| Formula | Space group | Case | Method | Theoretical band gap [eV] |
|---|---|---|---|---|
| V2Pt3 | I4/mmm | - | TM | 0.00 |
| La6CSb2 | Fm-3m | (111)-oriented surface, 11.5 Å thick film | PBEsol | 0.00 |
| SrLa4Pt4 | - | (100) slab, ~10 Å thick, indexed on the ordered crystal's axes, outermost La replaced by Y | HISS | 0.00 |
| Hf4ZrC5 | I4/m | (110)-oriented surface, 5.2 Å thick film | HSEsol | 0.00 |
| trirutile Cr2TeO6 | - | (001)-oriented surface, 13.7 Å thick film | r2SCAN+rVV10 | 1.23 |
| KInSe | Cmcm | (110)-oriented surface, 11.8 Å thick film | HSE06 | 0.40 |
| NiCu5 | P-3m1 | (10-10)-oriented surface, 4.3 Å thick film | HISS | 0.00 |
| V5Se2S2 | C2/m | - | LDA | 0.00 |
| MgHgTe2 | I-42d | - | HSE06 | 1.57 |
| LuPo | Fm-3m | (110)-oriented surface, 6.5 Å thick film | r2SCAN+SOC | 0.00 |
| La2CoPtGe4 | Amm2 | - | HISS | 0.00 |
| Zn2OSe | I-42d | (110)-oriented surface, 7.2 Å thick film | HSE06 | 2.43 |